Computed values

Q: What does TASK on r²SCAN geometries give for the (10-10) IDB* in AsGa (#186) (repeated every 31 Å) (remark: not checked against measurements; a shift away from the gap comes only from the repetition)?
A: The calculated band gap narrowing is -0.004 eV, the valence band edge relative to the perfect crystal's is -0.010 eV and the conduction band edge relative to the perfect crystal's is -0.005 eV.

Q: What does HSE06 on r²SCAN geometries give for the (11-20) PSF in CSi (#186) (with a shift of 1/2[1-101], repeated every 31 Å) (remark: not checked against measurements)?
A: The calculated band gap narrowing is 0.080 eV, the valence band edge relative to the perfect crystal's is 0.073 eV, the conduction band edge relative to the perfect crystal's is -0.007 eV and the calculated band gap without the fault is 3.160 eV.

Task: estimate the TASK on r²SCAN geometries result for the (10-10) Holt-type IDB in InN (#186) (after sliding sideways from the ideal structure, repeated every 31 Å) (remark: not checked against measurements; a shift away from the gap comes only from the repetition).
Answer: calculated band gap narrowing 0.597 eV, valence band edge relative to the perfect crystal's 0.900 eV and conduction band edge relative to the perfect crystal's 0.303 eV

Task: estimate the r2SCAN result for the (10-10) IDB* in GaN (#186) (under 2% compressive biaxial strain in the plane, repeated every 31 Å) (remark: not checked against measurements; a shift away from the gap comes only from the repetition).
Answer: calculated band gap narrowing -0.010 eV, valence band edge relative to the perfect crystal's -0.005 eV and conduction band edge relative to the perfect crystal's 0.005 eV